Simulation summary

formula  space group  system  method  remark  result
Rb2FeO4 (rubidium ferrate(VI))  Pnma  (010) facet  DFT-r2SCAN  -  surface energy 0.29 J/m^2
CdIn4Sb4S  R3m  -  r2SCAN+rVV10  -  formation energy per atom -0.28 eV/atom
intermetallic Lu2Co2Al  Immm  -  DFT-r2SCAN  -  mean atomic volume 17.5 A^3/atom
YB2C2  P4/mbm  (102) facet  DFT-r2SCAN  -  surface energy 1.89 J/m^2
Hf4Sn2CN  P-3m1  -  r2SCAN, Reuss's bound at 300 K  -  bulk modulus in the Reuss approximation at T = 300 K from the r2SCAN meta-GGA 148.3 GPa
Sr4Bi3  I-43d  -  DFT-r2SCAN  -  rigidity modulus 16 GPa; Young modulus 40 GPa
WZ indium monophosphide  -  interstitial cobalt  DFT-r2SCAN  -  binding energy Eb of one inserted Co atom -2.35 eV; relaxation volume Ω_rel of an interstitial cobalt atom 6.6 Å^3; change in total magnetization of the cell upon insertion of one Co atom 1 Bohr magnetons
CoHf24Ta24N24  Fmm2  no spin  DFT-r2SCAN  -  density 14.58 g/cc; atomisation energy per atom 7.49 eV/atom; N(EF) 0.502 per eV per atom
Ni3PdSi4 (nickel palladium silicide)  P21/m  -  DFT-r2SCAN  -  magnetic moment per atom 0.00 Bohr magnetons per atom
Ag2MgGeTe4  I-42m  -  r2SCAN+rVV10  -  rigidity modulus 13 GPa; Young modulus 36 GPa
NaGaP (sodium gallium phosphide)  C2/m  -  r2SCAN+rVV10  -  density 3.25 g/cc; formation energy with respect to competing phases -4 meV/atom; atomisation energy per atom 3.06 eV/atom
KMg3Ga8  P3m1  (0001) surface  RPBE  relaxed again to a c axis 27% longer than its try's  E_ads(H) from RPBE 0.12 eV
Ba2ScAsO6  Fm-3m  -  DFT-PBEsol  -  magnetic moment per atom 0.00 Bohr magnetons per atom
TlZn3GaO6 (thallium zinc gallium oxide)  R3m  -  DFT-r2SCAN  -  r2SCAN high-frequency relative permittivity 4.70
Na8Tl7PbNi8F48  P312  -  DFT-HSE06  -  density 5.15 g/cc; formation energy with respect to competing phases 28 meV/atom
Sr8BiAl11O24Se2  P-4  (110) surface  DFT-r2SCAN  may be polar  surface energy 1.13 J/m^2
BeNi7Al16O32 (beryllium nickel aluminum oxide)  Cm  -  r2SCAN+U  -  maximum local moment m_max 1.68 Bohr magnetons; magnetization 0.04 T; min(E_non-FM) − EFM -2 meV per magnetic atom
Zn16Ti5Ge3O32  C2/m  without spin polarization  r2SCANh  -  formation energy per atom -2.13 eV/atom
La3Mo2N6 (lanthanum molybdenum nitride)  I4/mmm  neutral nitrogen monovacancy, at the N-rich extreme  DFT-r2SCAN  -  defect formation enthalpy ΔHf 1.72 eV
alpha-La2W2O9  -  -  r2SCAN+rVV10  -  rigidity modulus 46 GPa; Young modulus 123 GPa
RbK2ScV2O8  P-3m1  -  DFT-HSE06  -  computed Eg 4.72 eV
HfS3 (hafnium trisulphide)  P21/m  -  r2SCAN+rVV10  -  formation energy per atom -1.39 eV/atom
ZnMoTeO6  P21212  scheme: MBD-FI, parts: layers  HSE06+TS (on r2SCAN+D4's structures)  -  HSE06 exfoliation energy E_exf with TS dispersion correction 31.0 meV Å⁻²
brownmillerite Sr2In2O5  Ima2  (010) surface  DFT-r2SCAN  -  surface energy 1.13 J/m^2
GaZr4N3 (gallium zirconium nitride)  P63/mmc  -  DFT-r2SCAN  -  magnetic moment per atom 0.00 Bohr magnetons per atom
intermetallic Fe3CoGa  R-3m  (10-14) facet  r2SCAN+rVV10  perhaps lowered by a distortion  surface energy 2.52 J/m^2
intermetallic Nb2Fe3Co  P63/mmc  -  DFT-r2SCAN  -  average formation energy E_f for a vacancy set 2.46 eV
orthorhombic ruthenium diboride  -  (110) facet  DFT-r2SCAN  on (110), with the saddle 0.19 eV below the gas  DFT-r2SCAN reaction barrier for H2O dissociation starting from the free molecule and clean surface 0.00 eV
AgBiI4 (silver tetraiodobismuthate)  Imma  -  optB86b-vdW  -  mean atomic volume 37.9 A^3/atom
La3Cr2N6  I4/mmm  -  DFT-r2SCAN  -  density 6.77 g/cc; formation energy with respect to competing phases 111 meV/atom; atomisation energy per atom 5.51 eV/atom; N(EF) 0.37 per eV per atom
Sr2CuN2 (strontium copper nitride)  I4/mmm  -  r2SCAN+rVV10  the magnetic order is undecided  maximum local moment m_max 0.27 Bohr magnetons; magnetization 0.00 T; modulus of the electron spin polarization P(EF) 0.00 %; min(E_non-FM) − EFM -3 meV per magnetic atom
Laves phase KBi2  -  -  r2SCAN+rVV10  -  K0 34 GPa